{"formula": "Ge6SnSi", "sg": "Pm", "xc": "GFN1-xTB (tight binding)", "energy of mixing from Ge3Si and Ge3Sn in the Pmn21 structure [meV/atom]": 7.402}